Computed values

Q: What does optB88-vdW give for a (112̄0) slab of Ir₃Co (space group P6̄m2, No. 187) (slab thickness = 4.0 Å)?
A: The work function is 4.6 eV.

Task: estimate the r²SCAN+D3(BJ) result for a neutral vanadium-on-Nb antisite (site 2 of 2) in Nb₂WVS₈ (space group Pmm2, No. 25) (24-atom cell, chemical potentials of the pure elements) (remark: doubtful: the cells may be in different spin or electronic states, so their differences needn't come from the stated change).
Answer: defect formation enthalpy ΔHf 0.2 eV

Q: What does r²SCAN give for MoSi₅C₆ (space group P3m1, No. 156)?
A: The unit cell dimension a is 3.090 angstrom and the length of lattice vector c is 15.61 angstrom.

Task: estimate the HISS result for a (112̄0) slab of YInSe₂ (space group R3m, No. 160) (slab thickness = 8.1 Å).
Answer: computed direct band gap 2.242 eV

Task: estimate the r²SCAN+rVV10 result for W₂MoN₃ (space group P6̄m2, No. 187).
Answer: average DOS within approximately ±0.2 eV of the Fermi level 0.513 states/eV per atom

Q: What does r²SCAN give for a C dopant on a N site in Ca₃GeN₃ (space group R3̄, No. 148) (site fraction 1/12)?
A: The unit cell dimension a is 9.226 angstrom, the length of lattice vector c is 9.256 angstrom, the ⟨dNN⟩ at the dopant site is 1.908 angstrom and the relative variation of the volume per atom is 0.884 %.

Q: What does GW (G0W0 from r²SCAN) give for a neutral Y vacancy (site 3 of 3) in Y2Se3 (space group C2/m) (30-atom cell)?
A: The computed largest eigenvalue gap in the neighborhood of the Fermi level is 1.244 eV and the computed energy separation between the highest filled and lowest empty states is 1.109 eV.

Q: What does DD-r²SCANH give for Sn₂GeSi₃N₈ (space group R3m, No. 160)?
A: The computed largest eigenvalue gap in the neighborhood of the Fermi level is 3.215 eV and the computed energy separation between the highest filled and lowest empty states is 3.215 eV.

Q: What does LDA give for a (110) slab of RhCu₈ (space group I4/mmm, No. 139) (slab thickness = 5.4 Å) (remark: doubtful: it includes the strain energy of another functional's geometry)?
A: The γ_surf is 2.2 J m⁻².

Task: estimate the LDA result for the (110) surface of KVCl6 (space group F-43m) (10.2 Å film).
Answer: E_vac − E_CBM 6.4 eV

Q: What does r²SCAN give for a (0001) slab of TaRu₃ (space group P6₃/mmc, No. 194) (slab thickness = 6.5 Å)?
A: The work function is 4.6 eV.

Q: What does PBEsol give for a (100) slab of LaAu₂Ag₂ (space group I4/mmm, No. 139) (slab thickness = 4.0 Å)?
A: The γ_surf is 1.1 J m⁻².

Task: estimate the r²SCAN+rVV10 result for a neutral K vacancy in TlSe-type KInS₂ (32-atom cell, chemical potentials of the pure elements).
Answer: defect formation enthalpy ΔHf 3.9 eV

Task: estimate the HSE06 result for Ag2UF8 (space group I4/mmm).
Answer: formation energy from the elements -2.6 eV atom⁻¹

Q: What does HSE06 give for a (100) slab of ordered InP₀.₂As₀.₈ (space group Imm2, No. 44) (slab thickness = 8.6 Å)?
A: The VBM depth below vacuum is 5.4 eV.

Task: estimate the PBEsol result for a (100) slab of orthorhombic perovskite sodium iron trifluoride (slab thickness = 8.5 Å).
Answer: E_vac − E_CBM 3.8 eV

Q: What does SOGGA11 give for Pb substituting for Ga in chalcopyrite CuGaTe2 (space group I-42d) (1 in 8)?
A: The substitution energy is 1.0 eV.

Task: estimate the r²SCAN result for a (001) slab of Ba₂AuO₄ (space group I4/mmm, No. 139) (slab thickness = 19.3 Å) (remark: doubtful).
Answer: work function 3.1 eV

Q: What does PBEsol give for Ba₂Ag₆In (space group P3̄m1, No. 164)?
A: The bulk modulus is 55 GPa.

Task: estimate the r²SCAN result for the (010) surface of Tl5BiSe4 (space group C2/m) (4.3 Å film).
Answer: E_vac − E_CBM 2.7 eV

Q: What does BLYP give for a (010) film of CoPt₃Ni₃ (~7 Å thick, indexed on the ordered crystal's axes, outermost Pt replaced by Pd)?
A: The average DOS within approximately ±0.2 eV of the Fermi level is 1.376 states/eV per atom, the spin polarisation in the vicinity of the Fermi level is -64.74 % and the largest on-site spin moment is 1.917 Bohr magnetons.

Task: estimate the HSE06 result for a Sc dopant on a Ge site in A15 triniobium germanide (doped with 12.5% scandium).
Answer: average DOS within approximately ±0.4 eV of the Fermi level 0.765 states/eV per atom

Task: estimate the r²SCAN result for a sheet of SnTeS4.
Answer: unit cell dimension a 3.735 angstrom, cell length b 6.514 angstrom and separation of the outermost nuclei along the surface normal 3.034 angstrom

Task: estimate the r²SCAN+rVV10 result for a (101) slab of Ta₄NiP (space group P4/mcc, No. 124) (slab thickness = 3.8 Å).
Answer: average DOS within approximately ±0.2 eV of the Fermi level 0.827 states/eV per atom

Q: What does MS-PBEl give for Ca₂YAgSe₄ (space group P2/m, No. 10)?
A: The conduction-band effective mass is 0.48 m_e.

Task: estimate the r²SCAN result for MgCd₃Cu₆Si₂ (space group P3m1, No. 156) (remark: doubtful).
Answer: average DOS within approximately ±0.4 eV of the Fermi level 0.206 states/eV per atom

Q: What does HSE06 give for the (110) surface of AuCu2Zn (space group Pmm2) (10.8 Å film)?
A: The computed band gap is 0.0 eV.

Task: estimate the TM result for a (010) slab of BeHgS₂ (space group Pmn2₁, No. 31) (slab thickness = 7.6 Å).
Answer: E_vac − E_CBM 3.8 eV

Task: estimate the r²SCAN result for LiAg₃Cl₄ (space group I4̄2m, No. 121).
Answer: formation energy from the elements -1.0 eV atom⁻¹

Q: What does BEEF-vdW give for TaPd₅ (space group P2/m, No. 10)?
A: The cell volume per atom is 16 Å^3/atom.

Q: What does r²SCAN+D3(BJ) give for a Bi dopant on a Sn site in HfSnS₂Se₂ (space group P3̄m1, No. 164) (site fraction 1/4)?
A: The computed largest eigenvalue gap in the neighborhood of the Fermi level is 0.547 eV and the computed energy separation between the highest filled and lowest empty states is 0.000 eV.

Task: estimate the HISS result for a (001) slab of CoVO₄ (space group C2/m, No. 12) (slab thickness = 5.9 Å).
Answer: computed band gap 2.4 eV